DFT results

MgNiP in I4/mmm / PBEsol (remark: without LO-TO splitting) / ω_max(Γ) 369 cm^-1
NbO in R-3m / HSE06 (remark: without LO-TO splitting) / ω_max(Γ) 433 cm^-1
L12 Pt3Ag, +2.4% biaxial (001) strain at constant perpendicular cell length / r2SCAN (remark: without LO-TO splitting) / ω_max(Γ) 178 cm^-1
BaCu2Al in R-3m, +1.5% uniaxial strain along [0001] / r2SCAN (remark: without LO-TO splitting) / ω_max(Γ) 317 cm^-1